IGZO (P2/m, monoclinic), manganese at the gallium position, Ga and Zn ordered in rows, charge +2, spin 1, about Cs symmetry by DD-PBE0 on HSE06 geometries → net spin magnetization summed over all Ga sites 0.01 electrons, net spin magnetization summed over all In sites 0.01 electrons, net spin magnetization summed over all Mn sites 2.04 electrons, net spin magnetization summed over all O sites -0.05 electrons, net spin magnetization summed over all Zn sites 0.00 electrons
wurtzite gallium nitride, gallium on the nitrogen site, charge +2, spin 1, about C3v symmetry by DD-PBE0 on HSE06 geometries → net spin magnetization summed over all Ga sites 1.32 electrons, net spin magnetization summed over all N sites 0.68 electrons
zinc-blende gallium phosphide (F-43m, cubic), phosphorus–gallium divacancy, charge +2, spin 1, about Cs symmetry by DD-PBE0 on HSE06 geometries → net spin magnetization summed over all Ga sites 0.22 electrons, net spin magnetization summed over all P sites 1.78 electrons
rutile TiO2 (P42/mnm), Ga on Ti's site, charge 0, spin 1/2, about C1 symmetry by PBEsol on HSE06 geometries → net spin magnetization summed over all Ga sites -0.01 electrons, net spin magnetization summed over all O sites 1.10 electrons, net spin magnetization summed over all Ti sites -0.10 electrons
monoclinic gallium oxide, vacancy on the gallium sublattice, charge 0, spin 1/2, on the Ga site with 4 O at a mean 1.84 Å, about C1 symmetry by HSE06 (remark: this charge is never the stable one) → net spin magnetization summed over all Ga sites 0.00 electrons, net spin magnetization summed over all O sites 1.00 electrons
diamond cubic silicon (Fd-3m, cubic), gallium–vacancy pair, charge -1, spin 1, about C3v symmetry by PBEsol on HSE06 geometries → net spin magnetization summed over all Ga sites 0.01 electrons, net spin magnetization summed over all Si sites 1.99 electrons
bixbyite indium oxide (Ia-3, cubic), vacancy on the indium sublattice neighboring gallium at the indium position, charge 0, spin 1/2, on the In site with 6 O at a mean 2.19 Å and the In site with 6 O at a mean 2.19 Å, about C1 symmetry by DD-PBE0 on HSE06 geometries → net spin magnetization summed over all Ga sites 0.00 electrons, net spin magnetization summed over all In sites 0.00 electrons, net spin magnetization summed over all O sites 1.00 electrons